First-principles data

We ran r²SCAN+rVV10 on CsK2GaBr4 (Cmcm) and found that its CBM effective mass is 1.80 mₑ.